DFT-LDA run on face-centered cubic Cu, (311) facet, 12.8 Å film finished: γ_surf = 2.10 J m-2; vs measured: Cu (Fm-3m): mean surface energy 1.65 J/m² (solid-vapour)
r2SCAN meta-GGA run on hexagonal MoRu3 (space group No. 194), (0001) facet, 6.4 Å film finished: γ_surf = 2.68 J m-2
r2SCAN meta-GGA run on hexagonal ordered Zr0.5Ti0.5N (space group No. 187), (11-20) facet, 9.1 Å film finished: γ_surf = 2.55 J m-2
PET-OMat-S (machine-learned potential) run on rock-salt PbTe, (110) facet, 18.6 Å film finished: γ_surf = 0.22 J m-2
PBE+D3(BJ) run on trigonal Ge2SiC (space group No. 156), (11-20) facet, 3.6 Å film (remark: doubtful: it includes the strain energy of another functional's geometry) finished: γ_surf = 0.74 J m-2
PBEsol+D3(BJ) run on tetragonal LiCu3 (space group No. 139), (100) facet, 3.6 Å film (remark: doubtful: it includes the strain energy of another functional's geometry) finished: γ_surf = 1.81 J m-2
PET-OMat-S (machine-learned potential) run on Cs2GeCl6 (space group Fm-3m), (111) surface, 11.8 Å film finished: γ_surf = 0.05 J m-2
DFT (PBEsol) run on orthorhombic Ta2O5 (space group No. 59), (010) facet, 13.0 Å film finished: γ_surf = 0.74 J m-2